DFT results

Ta4Nb4AsP7 in Cm, Zr_{Ta} (site 2 of 4), 1 in every 8 substituted by r²SCAN → substitutional energy -0.46 eV